Simulation summary

When silver on the silicon site (AgSi) (site 2 of 5) in 15R-carborundum (R3m, No. 160) (1 out of 20) is calculated with MS1, the net spin moment of the cell is 1.003 μB and the largest spin moment on one atom is 0.158 μB.

We ran EV93 on copper on the palladium site (CuPd) in ScPdNi2 (P4/mmm, No. 123) (1 out of 8) (remark: doubtful) and found that its net spin moment of the cell is 3.019 μB.

When Sn substituting for B in CuBS2 (I-42d) (1 in 8) is calculated with HSE06 (remark: doubtful), the net spin moment of the cell is 0.500 μB and the largest spin moment on one atom is 0.111 μB.

When a neutral rubidium vacancy (VRb) (site 1 of 3) in FrRb3Te2 (P-4m2, No. 115) (24-site supercell) is calculated with PBEsol (remark: doubtful: the moment doesn't fit the electron count, so bands are partly filled on this k-mesh), the net spin moment of the cell is 0.754 μB and the largest spin moment on one atom is 0.113 μB.

We ran HSE06 on a neutral lanthanum vacancy (VLa) in LaFe2 (Fd-3m, No. 227) (24-site supercell) (remark: doubtful) and found that its net spin moment of the cell is 33.7 μB.

We ran rMS-RPBEl on nitrogen on the oxygen site (NO) in Li8PtO6 (R-3, No. 148) (with 4.17% nitrogen) and found that its net spin moment of the cell is 1 μB and its largest spin moment on one atom is 0.471 μB.

We ran HSE06 on silicon on the carbon site (SiC) in MoMnGaC (P63mc, No. 186) (1 out of 8) and found that its net spin moment of the cell is 19.58 μB and its largest spin moment on one atom is 3.487 μB.

When a neutral arsenic vacancy (VAs) in KAsS3 (P21, No. 4) (30-site supercell) is calculated with r²SCAN+D3(BJ)-ATM, the net spin moment of the cell is 1 μB and the largest spin moment on one atom is 0.253 μB.